Computed values

Within r²SCAN on HSE06 geometries, a Pt substitutional adjacent to the H interstitial in Si (silicon) (charge 0, spin 1/2, about Cs symmetry, nucleus: Pt with 1 H at 1.62 Å and 4 Si at 2.37 to 2.38 Å, part of the defect and with the most spin) is found to have a net spin on the atom (in its Voronoi cell) of 0.188 electrons.